Calculated properties

r2SCAN meta-GGA gives Mg3IrCu (Cmcm) a Drude plasma energy ħΩ_p of 5.30 eV, an rms electron group velocity at E_F of 7.07 ×10⁵ m/s, an electrical resistivity times electron MFP of 13.4 ×10⁻¹⁶ Ω m², a minimum plasma energy ħω_p of 4.72 eV, a largest intraband plasma frequency of 5.60 eV and a ρ_0λ along the best axis of 11.7 ×10⁻¹⁶ Ω m².
r2SCAN meta-GGA gives In3Au2CuSc3 (P-62m, #189) a Drude plasma energy ħΩ_p of 3.16 eV, an rms electron group velocity at E_F of 5.96 ×10⁵ m/s, an electrical resistivity times electron MFP of 30.1 ×10⁻¹⁶ Ω m², a minimum plasma energy ħω_p of 1.12 eV, a largest intraband plasma frequency of 5.24 eV and a ρ_0λ along the best axis of 11.1 ×10⁻¹⁶ Ω m².
r2SCAN meta-GGA gives Al3AgCe (I4mm, #107) a Drude plasma energy ħΩ_p of 3.28 eV, an rms electron group velocity at E_F of 5.55 ×10⁵ m/s, an electrical resistivity times electron MFP of 26.2 ×10⁻¹⁶ Ω m², a minimum plasma energy ħω_p of 3.12 eV, a largest intraband plasma frequency of 3.36 eV and a ρ_0λ along the best axis of 25.3 ×10⁻¹⁶ Ω m².
r2SCAN meta-GGA predicts that Ti4C2S (Cmcm, #63) has a Drude plasma energy ħΩ_p of 2.68 eV, an rms electron group velocity at E_F of 2.45 ×10⁵ m/s, an electrical resistivity times electron MFP of 17.9 ×10⁻¹⁶ Ω m², a minimum plasma energy ħω_p of 2.18 eV, a largest intraband plasma frequency of 3.36 eV and a ρ_0λ along the best axis of 12.0 ×10⁻¹⁶ Ω m².
r2SCAN meta-GGA predicts that U3NaCs4O12 (Im-3m, #229) has a Drude plasma energy ħΩ_p of 0.65 eV, an rms electron group velocity at E_F of 0.68 ×10⁵ m/s, an electrical resistivity times electron MFP of 90.1 ×10⁻¹⁶ Ω m² and a current spin polarization of -99 %.
r2SCAN meta-GGA gives In3RhCa3Ge2 (P-62m, #189) a Drude plasma energy ħΩ_p of 3.51 eV, an rms electron group velocity at E_F of 4.16 ×10⁵ m/s, an electrical resistivity times electron MFP of 19.6 ×10⁻¹⁶ Ω m², a minimum plasma energy ħω_p of 3.41 eV, a largest intraband plasma frequency of 3.56 eV and a ρ_0λ along the best axis of 17.8 ×10⁻¹⁶ Ω m².
r2SCAN meta-GGA predicts that Nb2V4Si3C3 (C2/c) has a Drude plasma energy ħΩ_p of 3.10 eV, an rms electron group velocity at E_F of 2.79 ×10⁵ m/s, an electrical resistivity times electron MFP of 15.6 ×10⁻¹⁶ Ω m², a minimum plasma energy ħω_p of 2.21 eV, a largest intraband plasma frequency of 3.46 eV and a ρ_0λ along the best axis of 12.6 ×10⁻¹⁶ Ω m².
r2SCAN meta-GGA gives GaCrMo2 (Ama2, #40) a Drude plasma energy ħΩ_p of 3.51 eV, an rms electron group velocity at E_F of 3.43 ×10⁵ m/s, an electrical resistivity times electron MFP of 14.7 ×10⁻¹⁶ Ω m², a minimum plasma energy ħω_p of 3.31 eV, a largest intraband plasma frequency of 3.64 eV and a ρ_0λ along the best axis of 14.0 ×10⁻¹⁶ Ω m².